[vdW-DF-C09] Bi2GeTe4 in R-3m, +1% biaxial strain in the (10-10) plane (remark: doubtful): mean electron mass = 0.10 electron masses
[r²SCAN+D3(BJ)] LiSbO2 in P4/nmm: mean electron mass = 0.29 electron masses
[DFT (LDA)] C28H16N2 in C2/c, +3.6% shear strain between [010] and [001] (remark: doubtful): mean electron mass = 4.24 electron masses
[DFT-r2SCAN] As3KMg4 in P4/mmm: mean electron mass = 0.40 electron masses
[DFT-HSE06] LaO3Y in Imma, -2% biaxial strain in the (100) plane: mean electron mass = 0.86 electron masses
[DFT-PBEsol] N5Ta3 in Cmcm, +3% uniaxial strain along [100]: mean electron mass = 0.38 electron masses
[DFT-HSE06] O6SrTa2 in P-31m, +2.4% biaxial strain in the (10-10) plane, other dimensions held (remark: doubtful): mean electron mass = 1.54 electron masses
[rVV10] Cl in Pbca, at 6 GPa (remark: doubtful: it relaxed to a cell whose proportions differ from the given one's by over 8%): mean electron mass = 0.87 electron masses